Formula, Space group, System, Functional, Remark, Result, expt.
TaNiPt, "C2/m, No. 12", at 3 GPa, TM, "doubtful: the average over energy may be far from the value at the Fermi level itself, and can even change the other way", density of states within about 0.4 eV of the Fermi energy 0.467 states/eV per atom, -
Co₂PbF₁₀, "C2, No. 5", -, DFT-r2SCAN, -, maximum local spin moment 3.150 Bohr magnetons, -
C₈H₆N₂O₂Te₄, "P1̄, No. 2", -, r2SCAN+D3(BJ), -, V/N 14.5 Å³/atom, -
AgSbS2, Pnma, at 3 GPa, M08-HX, -, theoretical bandgap 4.55 eV, AgSbS2 (phase not stated) at ambient pressure: band gap = 1.72 eV